Simulation summary

The (11-20) surface of La3ZnN (R-3c) (3.5 Å film) was studied in DFT-HSE06, where its DOS within ~0.2 eV of E$_{F}$ equals 0.549 states/eV per atom. Within r2SCAN+SOC, neutral $\mathrm{V_{C}}$ (site 4 of 7) in Sn$_{2}$Si$_{6}$C$_{7}$Ge (Cm) (simulation box of 32 atoms) is found to have a DOS within ~0.4 eV of E$_{F}$ of 0.116 states/eV per atom. Within PET-OMat-S+D3(BJ) (machine-learned potential), WMoSTeSe$_{2}$ (Cm) is found to have a B$_{0}$ of 51 GPa. A film, in (010) orientation, of Ca$_{2}$MnO$_{4}$ (thickness ≈ 14 Å, indices referred to the ordered cell) was studied in TASK, where its largest atomic spin magnetic moment equals 3.191 μB. Within DFT-HSE06, Al$_{7}$As$_{5}$Sb$_{2}$ (Cm) is found to have a calculated largest energy gap near the Fermi level of 1.234 eV and a calculated E$_{LUMO}$ − E$_{HOMO}$ of 1.234 eV. CsCuS (Cmcm) was studied in DFT-PBEsol, where its mean atomic volume equals 32.5 Å^3/atom. A film, in (001) orientation, of LaAu (thickness ~9 Å, Ag replacing the outermost Au atoms) was studied in TASK, where its DOS within ~0.2 eV of E$_{F}$ equals 0.894 states/eV per atom. Within DFT-r2SCAN, the (1 0 0) Ag$_{2}$Sn surface (I4/mmm) (thickness t = 7.3 Å) is found to have a calculated bandgap of 0.00 eV. Hf$_{3}$Zr$_{2}$S$_{2}$Se$_{8}$ (Cm) was studied in rVV10, where its mean atomic volume equals 25.3 Å^3/atom. A nanosheet of ordered MoS$_{1.5}$Te$_{0.5}$ was studied in r2SCAN+rVV10 (remark: doubtful), where its valence band maximum below the vacuum level equals 6.18 eV. Within HISS, neutral $\mathrm{V_{Ag}}$ in Ag$_{2}$TcI$_{6}$ (R-3) (simulation box of 36 atoms) is found to have a DOS within ~0.4 eV of E$_{F}$ of 0.629 states/eV per atom. Neutral $\mathrm{Se_{i}}$ in ZrSn$_{2}$Se$_{6}$ (P-3m1) (36-atom supercell, referenced to the pure elements) was studied in rVV10, where its defect formation enthalpy ΔH$_{f}$ equals 1.45 eV. Within MACE-MPA-0 (machine-learned potential), CsK$_{2}$HSe$_{2}$O$_{8}$ (Cm) is found to have a Γ-point frequency of the computational cell's topmost phonon branch of 1990 cm⁻¹. Neutral $\mathrm{Si_{Te}}$ (site 2 of 2) in Y$_{6}$SiTe$_{3}$S$_{2}$ (C2/m) (36-atom supercell, referenced to the pure elements) was studied in PET-OMat-S (machine-learned potential), where its defect formation enthalpy ΔH$_{f}$ equals 1.32 eV. $\mathrm{Bi_{S}}$ in InS (Pnnm) (on 1 of 16 sublattice sites) was studied in DFT-PBEsol (remark: doubtful: it relaxed to a cell whose proportions differ from the given one's by over 8%), where its substitution energy equals 2.47 eV. $\mathrm{K_{Na}}$ in NaGaCl$_{4}$ (P2$_{1}$2$_{1}$2$_{1}$) (on 1 of 4 sublattice sites) was studied in PET-OMat-S (machine-learned potential), where its substitution energy equals -0.55 eV.